{"formula": "Hf3Se2S4", "case": "2D form", "xc": "PBEsol", "remark": "doubtful: the cell and its end members may not have kept one structure", "mixing energy relative to isostructural HfSe2 and HfS2 sheets [meV per atom]": -0.382}
{"formula": "Hf3Se5S", "case": "2D form", "xc": "PBEsol", "remark": "doubtful: the cell and its end members may not have kept one structure", "mixing energy relative to isostructural HfSe2 and HfS2 sheets [meV per atom]": -0.258}
{"formula": "ordered HfSe0.75S1.25", "case": "2D form", "xc": "PBEsol", "remark": "doubtful: the cell and its end members may not have kept one structure", "mixing energy relative to isostructural HfSe2 and HfS2 sheets [meV per atom]": 0.673}